| Compound | Symmetry | System | Method | Shortest C-Si distance [Å] | Distance of C from the nearest ideal W site (a vacated one) [Å] |
|---|---|---|---|---|---|
| WSi2 | I4/mmm | C trapped at a vacancy of W, C next to 5 Si | r2SCAN | 1.78 | 1.18 |